Calculated properties

## Ga5Al2PAs6 (space group I-4m2), Sn substituting for As (site 2 of 3), 1 in 12
PBEsol results
remark: doubtful
substitution energy: 1.4 eV

## Bi$_{4}$Cu$_{4}$Hf$_{2}$O$_{8}$S$_{3}$Se (space group Amm2, No. 38)
SevenNet-l3i5 (machine-learned potential) results
maximum zone-centre vibrational frequency of the computational cell: 600.1 cm⁻¹

## Sr6SeTe5 (space group C2/m)
DD-RSH-CAM results
calculated widest band gap in the vicinity of the Fermi level: 3.002 eV
calculated E$_{gap}$ (HOMO-LUMO): 3.002 eV

## Mn2CoZn, (110) film, about 8 Å thick, with Hg for the outermost Zn
PBEsol results
remark: doubtful
magnetization M: 0.9 μB/atom

## SnO2 (space group Fd-3m), (001) surface, 6.7 Å film
HSE06@PBE results
calculated lowest direct band-gap energy E$_{dir}$: 2.693 eV
measured: bulk SnO2 (tetragonal, P42/mnm): band gap = 3.6 eV

## Hf2TiSnTe6S2 (space group P2/m)
SOGGA results
remark: doubtful: it includes the strain energy of another functional's geometry
E$_{mix}$ (ref. Hf$_{2}$TiSnS$_{8}$ and Hf$_{2}$TiSnTe$_{8}$, both P2/m): 1.922 meV per atom

## Nb$_{2}$Ru$_{3}$Ti (space group P-3m1, No. 164), (10-10) surface plane, 11.4 Å film
PBEsol results
density of electronic states g(E) within roughly 0.2 eV on either side of the Fermi level: 0.829 states/eV per atom

## HgTe$_{3}$Zn$_{2}$ (space group Imm2, No. 44)
PBEsol results
harmonic mean of the directional hole effective masses: 0.105 m₀
G$_{Hill}$: 20.24 GPa
isotropic Young's modulus in the Voigt–Reuss–Hill (VRH) scheme: 53.14 GPa
Poisson's ratio (Hill): 0.313
v$_{L}$ (polycrystal): 3.351 km/s

## PdSn$_{4}$ (space group C2/m, No. 12), Au substituting for Pd (Au$_\text{Pd}$), 1 in 6
PET-OMat-S (machine-learned potential) results
substitution energy: 0.7 eV

## Ge$_{2}$P$_{8}$SiSnZn$_{4}$ (space group Cm, No. 8)
HSE06 results
remark: doubtful: it includes the strain energy of another functional's geometry
E$_{mix}$ (ref. Zn$_{2}$SiGeP$_{4}$ and Zn$_{2}$SnGeP$_{4}$, both Pm): 2.522 meV per atom

## tetragonal AlPt$_{3}$ (space group P4/mbm, No. 127), In substituting for Al (In$_\text{Al}$), 1 in 8
PBEsol results
unit cell dimension a: 5.491 Å
unit cell dimension c: 7.813 Å
per-atom volume change ΔV/V$_{0}$: 1.115 %

## Si$_{3}$Sn (space group P3m1, No. 156), neutral Si interstitial (Si$_\text{i}$), 48-atom cell
r2SCAN results
maximum atomic displacement in the host lattice: 2.034 Å